DFT results

When an isolated slab of 6 cation layers cleaved from bulk rutile SnO2 (P42/mnm) along the (100) plane (2×1 supercell, 3 HF adsorbed on each surface per 30 Å² cell) is calculated with r2SCAN+rVV10 (remark: not checked against measurements), the longitudinal surface stress along the 6.40 Å edge of the surface cell (negative if compressive) is -0.45 N/m, the surface stress perpendicular to the 6.40 Å cell edge (tensile positive) is 0.21 N/m and the magnitude of the surface stress f_xy (x along the 6.40 Å cell edge) is 0.10 N/m.